{"formula": "ThCr2Si2-type PrCo₂Si₂", "sg": "I4/mmm", "xc": "r²SCAN", "remark": "4f moments left out", "largest site-resolved magnetic moment [μB]": 0.75, "magnetisation μ0M [T]": 0.00, "absolute value of the spin polarization at EF [%]": 0.0, "magnetic energy difference ΔE = E_other − EFM (lowest-energy other order) [meV per magnetic atom]": -22}
{"formula": "monoclinic In(TeO₃)Br", "sg": "P2₁/c", "xc": "HSE06+D3", "average volume per atom [Å³ per atom]": 16.9}
{"formula": "triclinic Li₃AlSe₃", "sg": "P1", "xc": "r2SCAN+rVV10", "total magnetic moment per atom [Bohr magnetons per atom]": 0.00}
{"formula": "rhombohedral Ba₂Pt", "sg": "R-3m", "xc": "PBE", "formation energy from the elements [eV/atom]": -0.67}
{"formula": "Ru2Al3", "sg": "I4/mmm", "case": "(001) surface", "xc": "RPBE", "adsorption energy of atomic hydrogen at the GGA-RPBE level [eV]": -0.01, "ΔE_CH₃* (RPBE) [eV]": 0.43, "ΔE_H* − ΔE_CH₃* from RPBE [eV]": -0.44}
{"formula": "Mg incorporated into Al₃₄Ga₂N₃₆", "xc": "VASP (PBE+U)", "defect level (VBM = 0) [eV]": 0.7174, "base-10 logarithm of the hole capture coefficient [cm³/s]": -4.64, "luminescence photon energy [eV]": 4.13}
{"formula": "ThAu2Cd", "sg": "Fm-3m", "xc": "r²SCAN", "total magnetic moment per atom [Bohr magnetons per atom]": 0.00}
{"formula": "tetragonal PdTl₂", "sg": "I4/mcm", "xc": "r2SCAN+rVV10", "total magnetic moment per atom [Bohr magnetons per atom]": 0.00}
{"formula": "half-Heusler LiAlSi (311)", "xc": "r2SCAN+rVV10", "surface energy per unit area [J/m^2]": 1.27}
{"formula": "Zr3Al", "sg": "Pm-3m", "xc": "PBE", "crystallographic density Dx [g/cm^3]": 5.94, "decomposition energy (negative if stable) [meV atom⁻¹]": -31, "crystal binding energy relative to isolated atoms [eV/atom]": 5.81, "DOS(EF) [per eV per atom]": 0.71, "lab value": "density 5.971 g/cm³ (X-ray density)"}
{"formula": "B2 YIr", "sg": "Pm-3m", "xc": "PBE", "total magnetic moment per atom [Bohr magnetons per atom]": 0.00}
{"formula": "monoclinic Cs₃GdO₃", "sg": "C2/m", "xc": "r²SCAN", "formation energy from the elements [eV/atom]": -2.05}
{"formula": "900 °C-grown Si_(1−x)Ge_x:Al (x = 10%, Al concentration 10^19.8 cm⁻³)", "xc": "VASP (PBEsol)", "log₁₀ of the hole density in cm⁻³": 19.80, "acceptor transition level relative to the VBM [eV]": 0.0286, "thermodynamic supersaturation [eV]": 0.150}
{"formula": "YAcS2", "sg": "R-3m", "case": "temperature: 1200", "xc": "PET-MAD", "mean αL (300–1200 K) from uMLIP molecular dynamics [ppm/°C]": 13.4, "α_max − α_min among the a, b and c axes (300 K to 1200 K, uMLIP-MD) [ppm/°C]": 3.5}
{"formula": "cubic ThOs (210)", "sg": "Pm-3m", "xc": "PBE", "remark": "perhaps lowered by a distortion", "surface energy per unit area [J/m^2]": 1.03}
{"formula": "orthorhombic TiGeO₄", "sg": "Pnc2", "xc": "r²SCAN", "total magnetic moment per atom [Bohr magnetons per atom]": 0.00}
{"formula": "tetragonal Cs₄LiSiO₄ (100)", "sg": "P-4", "xc": "PBE", "surface energy per unit area [J/m^2]": 0.03}
{"formula": "isolated Pb atom in bulk Ag subjected to −0.3 GPa at 295 °C", "xc": "PBEsol", "remark": "positive pressure is hydrostatic tension", "solute relaxation volume [Å3]": 8.71, "attempt frequency [THz]": 1.63}
{"formula": "Hg2CdZnS4", "sg": "Pmm2", "xc": "r2SCAN+rVV10", "average volume per atom [Å³ per atom]": 23.8}
{"formula": "monoclinic TlCdAsS₃ (001)", "sg": "C2/m", "xc": "HSE06, with the vacuum from r2SCAN+rVV10", "HSE06 ionization potential [eV]": 4.68, "HSE06 electron affinity of the most stable surface [eV]": 2.64}
{"formula": "ThSi2PoO8", "sg": "I-4m2", "xc": "r²SCAN", "EST(h⁺) [eV]": 0.67, "depth of the in-gap state of the self-trapped hole [eV]": 2.04}
{"formula": "pure-silica chabazite (SiO₂)", "xc": "r²SCAN", "total magnetic moment per atom [Bohr magnetons per atom]": 0.00}
{"formula": "trigonal Li₂ThBi₂", "sg": "P-3m1", "xc": "HSE06", "calculated Eg (direct) [eV]": 1.33}
{"formula": "SnS:Na (N_Na = 10^19 cm⁻³, T_growth = 700 °C, anion share = 1)", "xc": "Our DFT code (r2SCAN)", "log₁₀ of the hole density in cm⁻³": 20.41, "base-10 logarithm of the compensating charge per cubic centimeter": 15.13, "log₁₀ of the solute saturation concentration in cm⁻³": 20.73, "thermodynamic supersaturation [eV]": -0.469}
{"formula": "rhombohedral BaHgO₂", "sg": "R-3m", "xc": "HSE06", "calculated Eg (direct) [eV]": 4.02}
{"formula": "orthorhombic LaPdGe (301)", "sg": "Pnma", "xc": "r²SCAN", "work function Φ [eV]": 2.78}
{"formula": "Os(0001) surface at a temperature of 50 °C and a pressure of 1000 Pa", "xc": "RPBE", "remark": "counted from water less hydrogen", "energy of O(ads) [eV]": -0.02}
{"formula": "10% CdTe-alloyed ZnTe (dopant: P at 10^16.65/cm³, T_growth: 800 °C, anion share: 0.2, hydrogen pressure during growth: 10^0 bar)", "xc": "VASP (PBEsol with hybrid band edges)", "log₁₀ of the hole density in cm⁻³": 16.68, "acceptor transition level relative to the VBM [eV]": 0.0452, "log₁₀ of the solute saturation concentration in cm⁻³": 18.88, "thermodynamic supersaturation [eV]": -0.930}
{"formula": "Pd2ZnH2", "sg": "I4/mmm", "xc": "PBE", "total magnetic moment per atom [Bohr magnetons per atom]": 0.00}
{"formula": "Cs2CaBr6", "sg": "P2/m", "xc": "r2SCAN+rVV10", "crystallographic density Dx [g/cm^3]": 3.62, "crystal binding energy relative to isolated atoms [eV/atom]": 3.11}
{"formula": "hexagonal TlBO₃", "sg": "P6₃22", "xc": "r2SCAN+rVV10", "total magnetic moment per atom [Bohr magnetons per atom]": 0.00}
{"formula": "AgZn (B2) at Zn richness 0.8", "xc": "PBE", "average work function Φ_avg [eV]": 4.32, "facet-to-facet variation in work function [meV]": 153, "avg. surface stress [N/m]": 1.36}